Calculated properties

Compound	Space group	Method	Remark	Formation energy [eV/atom]	lab value
ZnSn	Pm-3m	PBEsol	-	0.15	-
Al$_{3}$MnMo$_{2}$	Cmmm	PBEsol	not the ground state	-0.09	-
CaMg$_{2}$Se$_{3}$	P$\bar{3}$m1	WC	doubtful: it includes the strain energy of another functional's geometry	-1.53	-
AgAu	P4/nmm	AM05	-	-0.03	Ag0.5Au0.5 (alloy, Fm-3m): formation enthalpy -0.95 kcal/mol (solid solution)
CaCuP	P6$_{3}$/mmc	LDA	-	-0.94	-
ZrRh2Cu	Fm-3m	PBEsol	-	-0.52	-
Ba2AgP	R-3m	vdW-DF3-opt1	-	-0.67	-
Mn$_{2}$Nb$_{3}$Pd	P4/mmm	r²SCAN	-	-0.04	-
CaHN$_{2}$Sr	P$\bar{1}$	r²SCAN	-	-0.68	-
Pb5Si3	Cm	HSE06	-	0.42	-
AgLuPd$_{2}$	P4/mmm	PBEsol	-	-0.73	-
CdPb$_{3}$Te$_{4}$	Pmm2	SCAN	-	-0.37	-